{"compound": "monoclinic ZrO2", "space_group": "P21/c", "system": "Au on Zr's site, charge 0, spin 1/2, about C1 symmetry, nucleus: Zr with 7 O at 2.06 to 2.25 Å, 4.77 Å from the atom with the most spin", "method": "PBEsol on HSE06 geometries", "remark": "this charge is never the stable one; the isotropic part lacks core polarization", "axial ⁹¹Zr hyperfine coupling b (A∥ = a + 2b) [MHz]": -0.70}